| Crystal | Symmetry | Functional | Remark | Formation energy [eV/atom] |
|---|---|---|---|---|
| TiSiC2 | Pmn21 | optB88-vdW | doubtful: it includes the strain energy of another functional's geometry | -0.2 |
| Ge5SnS4Se2 | P-3m1 | PET-OMAD-S (machine-learned potential) | - | -0.3 |
| In3AsSb2 | P63mc | vdW-DF3-opt1 | doubtful: it includes the strain energy of another functional's geometry | -0.1 |
| Cu3Au-type Pt3Cd | - | vdW-DF2 | - | -0.2 |
| MnAu4 | I4/m | AM05 | doubtful: it includes the strain energy of another functional's geometry | 0.0 |
| SrLa2ZnO5 | I4/mcm | GGA-PBEsol | - | -2.8 |
| Cs2SiS3 | C2/m | r2SCAN+D3(BJ)-ATM | doubtful: it includes the strain energy of another functional's geometry | -1.4 |
| LaHfGe | P4/nmm | HSE | - | -0.7 |
| Al4PAsSb2 | Pmm2 | SevenNet-l3i5 (machine-learned potential) | - | -0.3 |
| Ga3Al2P4Sb | R3m | r2SCAN+D3(BJ) | doubtful: it includes the strain energy of another functional's geometry | -0.5 |
| Ag2SiSTe2 | Cmc21 | GGA-PBEsol | - | -0.1 |
| CaLiBi | I4/mmm | optB86b-vdW | - | -0.7 |
| HfVAl2 | P4/mmm | r²SCAN | - | -0.3 |
| Ga2AlP2As | Imm2 | r²SCAN | - | -0.6 |
| Ba2ZnIn | P4/mmm | HSE | - | -0.3 |
| YZrB4 | P6/mmm | r²SCAN | - | -0.9 |
| Sr2Ag4AlPbGe2 | C2 | vdW-DF3-opt2 | doubtful: it includes the strain energy of another functional's geometry | -0.3 |
| Tl2PdF3Br | Amm2 | SevenNet-l3i5 (machine-learned potential) | - | -1.4 |
| InGa3AsSb3 | Pm | HSE | - | -0.2 |
| PbSn2Se2Te | P3m1 | BEEF-vdW | - | -0.4 |
| BeHg4Se5 | I-4 | r2SCAN+SOC | - | -0.4 |
| HfCuGa | P-6m2 | r²SCAN | - | -0.4 |
| SbInF6 | R-3 | PET-MAD-S 1.6+D3(BJ) (machine-learned potential) | - | -2.6 |
| LiFeCl4 | Cmmm | GGA-PBEsol | doubtful: it relaxed to a cell whose proportions differ from the given one's by over 8% | -1.1 |
| AgCuAl4 | P4/mmm | r²SCAN | - | -0.1 |
| ZnZr | P4/nmm | SCAN+rVV10 | doubtful: it includes the strain energy of another functional's geometry | -0.2 |
| BaSrLa2Au4Sn4 | C2/m | r²SCAN | - | -0.9 |
| Mg4Pt2GaGe | P-6m2 | SevenNet-l3i5 (machine-learned potential) | - | -0.6 |
| LaAg5 | P6/mmm | HSE | - | -0.2 |
| BaHfP2O8 | P-3m1 | AM05 | doubtful: it includes the strain energy of another functional's geometry | -2.8 |
| CsTcF6 | Fm-3m | r²SCAN | - | -2.5 |
| SrMgIn2 | Fm-3m | DFT-LDA | - | -0.4 |